Simulation summary

crystal, symmetry, system, theory, "shortest Co-Co distance (among the unstrained crystal's neighbours, at the highest stress) [Å]", "longest Co-Co distance (among the unstrained crystal's neighbours, at the highest stress) [Å]"
Co, P63/mmc, "in tension along [2-1-10], other stresses relaxed", PBEsol, 2.43, 2.66